BaPtIn2 (space group Cmcm), (110) surface, 8.4 Å film by HSE06 (remark: doubtful) → work function 3.45 eV
ScPd$_7$Ge$_2$, slab model of the (100) surface, about 8 Å thick (on the ordered crystal's own axes), with Ni for the outermost Pd by PBEsol (remark: doubtful: the cells may differ in a second way, such as a distortion that only some of them made, so their differences needn't come from the stated change) → work function 4.40 eV
SrZn$_2$GeSi(100) (space group I4mm), 6.5 Å film by N12 → work function 3.54 eV
Mn$_2$Fe$_3$Ni$_2$(100) (space group C2/m), 9.9 Å film by PBEsol (remark: not the ground state; doubtful) → work function 4.60 eV